DFT results

LaCu2Ga3 [P6/mmm], neutral Cu-on-Ga antisite, 36-atom cell
functional: DFT (r2SCAN)
N(E) within ~0.4 eV of EF: 0.301 states/eV per atom